First-principles data

[r2SCAN molecular dynamics] initially clean W(110) with 21.2 O atoms added per nm², recoil ejection of O from the surface, individual trajectory of oxygen recoiling perpendicularly outward from the very top of the slab, initial kinetic energy 9.18 eV, 1 O–W bond to the surface, 0 K, 0.85 nm² cell: atomic-sphere magnetic moment of the O at t = 5.41 fs = 0.00 μ_B, atomic-sphere magnetic moment of the O at t = 12.45 fs = 0.94 μ_B, atomic-sphere magnetic moment of the O at t = 21.87 fs = 1.19 μ_B, atomic-sphere magnetic moment of the O at t = 36.22 fs = 1.34 μ_B, atomic-sphere magnetic moment of the O at t = 57.03 fs = 1.43 μ_B
[r2SCAN molecular dynamics] hydroxylated m-HfO2(-111) (2.3 terminal + 2.3 bridging OH nm⁻²), recoil ejection of O from the surface, 1.31 nm² slab at 0 K, O launched at 10.97 eV along the outward normal from 1.75 Å below the top atom, 3 bonds to substrate Hf, single run: atomic-sphere magnetic moment of the O at t = 54.88 fs = 1.24 μ_B, atomic-sphere magnetic moment of the O at t = 66.88 fs = 1.29 μ_B